Formula; Symmetry; Method; Result; experiment
Sn3Mg5K2; I4/mmm, tetragonal; r2SCAN meta-GGA; "theoretical density 3.20 g/cm³; energy above the convex hull of competing phases -19 meV per atom; cohesion energy 2.28 eV/atom; DOS(E_F) 0.29 per eV per atom"; -
Li2HgGeO4; I-42m; r2SCAN meta-GGA; "theoretical density 6.20 g/cm³; energy above the convex hull of competing phases 20 meV per atom; cohesion energy 4.04 eV/atom"; -
BiGa2P; I-42d, tetragonal; r2SCAN meta-GGA; "theoretical density 6.22 g/cm³; energy above the convex hull of competing phases 60 meV per atom; cohesion energy 3.05 eV/atom"; -
ScTe2; Pnma, orthorhombic; r2SCAN+U+rVV10; "theoretical density 5.33 g/cm³; energy above the convex hull of competing phases 104 meV per atom"; -
AlTbSi2; P-3m1, trigonal; r2SCAN meta-GGA; "theoretical density 5.11 g/cm³; energy above the convex hull of competing phases 16 meV per atom; DOS(E_F) 0.25 per eV per atom"; -
In3Pd4Ca2; Cmce, orthorhombic; r2SCAN meta-GGA; "theoretical density 7.59 g/cm³; energy above the convex hull of competing phases 12 meV per atom; cohesion energy 3.80 eV/atom; DOS(E_F) 0.40 per eV per atom"; -
Sc5Li3O8; R-3m, rhombohedral; r2SCAN meta-GGA; "theoretical density 3.77 g/cm³; energy above the convex hull of competing phases 56 meV per atom; cohesion energy 6.16 eV/atom; DOS(E_F) 0.24 per eV per atom"; -
Mg2GeS4; I-4, tetragonal; r2SCAN meta-GGA; "theoretical density 2.59 g/cm³; energy above the convex hull of competing phases 87 meV per atom; cohesion energy 3.80 eV/atom"; -
CdCu2Sm2; P4/mbm, tetragonal; r2SCAN meta-GGA; "theoretical density 8.20 g/cm³; energy above the convex hull of competing phases -4 meV per atom; DOS(E_F) 0.86 per eV per atom"; -
GaLaTe2; R-3m, rhombohedral; r2SCAN meta-GGA; "theoretical density 5.54 g/cm³; energy above the convex hull of competing phases 143 meV per atom; cohesion energy 3.97 eV/atom"; -
α-LaI3O9; -; r2SCAN meta-GGA; "theoretical density 5.42 g/cm³; energy above the convex hull of competing phases -80 meV per atom; cohesion energy 3.62 eV/atom"; -
open-framework Si (Si24); -; r2SCAN meta-GGA; "theoretical density 2.15 g/cm³; energy above the convex hull of competing phases 111 meV per atom; cohesion energy 4.56 eV/atom"; "density 2.163 g/cm³ (Si24); Si (Fd-3m): cohesive energy 446 kJ/mol (0 K)"